First-principles data

Formula & Symmetry & System & Method & Result \\
\hline
wurtzite boron antimonide & - & - & r2SCAN & calculated bandgap energy 0.97 eV \\
Sr2ZrSnO6 & I4/m & +1% biaxial strain in the (110) plane & PBE & mean atomic volume 14.4 Å³ per atom \\